DFT results

With r2SCAN+rVV10, we obtain for GeO₈Pb₅ (space group P1̄) a V/N of 15.9 Å3/atom.
Calculations on TaCo2Al3 (space group P4/mmm) with SevenNet-0 (machine-learned potential) yield an elastic modulus C44 of 79.31 GPa, a Hill-averaged Poisson ratio of 0.385, a longitudinal wave speed c_L in a polycrystal of 5.820 km/s, a speed of sound (shear waves, polycrystal) of 2.514 km/s and a Debye temperature Θ_D from the average sound velocity of 355.4 K.